OH-terminated α-cristobalite SiO2(101) bearing 4.9 single Si–OH groups per square nanometer, surface O atom (bonded to H and Si, and to Hf of the adsorbate; level with the adsorbate-free surface's top heavy atom) beside the adsorbed product of the step Hf-O-H* + Sn(NMe2)4 → Hf-O-Sn(NMe2)3* + HNMe2 (earlier: HfCl4 binds at O-H and loses Cl as HCl, then H2O replaces the grafted group's Cl with OH, releasing HCl (three times)), surface coverage 0.61 nm⁻² | r2SCAN+rVV10 (remark: the product may have lower forms) | bond length O-H 0.97 Å | bond length O-Si 1.67 Å | bond length O-Hf (to the adsorbate) 2.38 Å